{"compound": "ordered Hf0.5Zr0.5O2", "space_group": "Pc", "system": "Ti_Hf-Ga_Hf pair, alloy with ordered site occupancies, energetically preferred defect structure taken separately for each charge", "method": "HSE06", "remark": "not checked against measurements", "relaxation volume at charge -1, Fermi level at the top of the valence band [Å³]": -1.8, "V_rel (q = -1, EF = CBM) [Å³]": -3.6, "∂E^f/∂ε_biax, (001) plane, tensile ε > 0, q = -1, EF = VBM [meV/%]": 6, "formation energy strain slope, uniaxial tension ∥ [100], q = -1, EF − E_VBM = 0 [meV/%]": -30}
{"compound": "amorphous ternary oxide containing gallium and zinc in a mole ratio of 5 to 1", "system": "O atom (neighbours Ga at 1.83 Å (which has 4 O), Ga at 1.83 Å (4 O), Ga at 1.98 Å (5 O)), no defects, quench #7, broadening = 1 eV, energy calibrated to expt. ZnO peak", "method": "r2SCAN with half a core hole", "remark": "not checked against measurements; a learned potential made the glass", "absolute height of the 1st of 3 peaks in the oxygen K-edge absorption spectrum [Mb]": 1.02, "maximum cross-section σ_max of O K-edge absorption peak 2 of 3 [Mb]": 1.01, "peak absorption cross section σ_peak at the oxygen K edge (3rd peak out of 3) [Mb]": 0.48}
{"compound": "the gas-phase protolysis Mo(OH)3Cl + H2O → Mo(OH)4 + HCl", "method": "collision-limit rate theory on PBE0-D3(BJ)//ωB97X-D3(BJ)", "remark": "the same calculation in ωB97M-V missed its lab check on rates; no saddle was found, and the real rate may be far lower", "common logarithm of an upper bound on the second-order rate coefficient in cm³ molecule⁻¹ s⁻¹ at 100 °C in the infinite-pressure limit": -19.4, "common logarithm of an upper bound on the second-order rate coefficient in cm³ molecule⁻¹ s⁻¹ at 200 °C in the infinite-pressure limit": -17.1, "common logarithm of an upper bound on the second-order rate coefficient in cm³ molecule⁻¹ s⁻¹ at 300 °C in the infinite-pressure limit": -15.6, "common logarithm of an upper bound on the second-order rate coefficient in cm³ molecule⁻¹ s⁻¹ at 400 °C in the infinite-pressure limit": -14.5}
{"compound": "dimerized Si0.5Ge0.5(100)-(2×1) with all dimer atoms singly capped by hydrogen", "system": "etch step H(g) → H (on the site's neighbour Ge), with the surface's Ge-Ge parted (the first reaction of H• near the Ge-Ge back bond of (*Ge)(*Si)(*SiH)GeH), near the site: one Ge that starts bonded to Si at 2.38, Ge at 2.44, Ge at 2.44 and Ge at 2.46 Å, 1.22 nm² cell", "method": "r2SCAN+rVV10", "remark": "one random arrangement of the alloy", "zero-point energy correction to the reaction energy relative to the separated reactants [eV]": 0.18}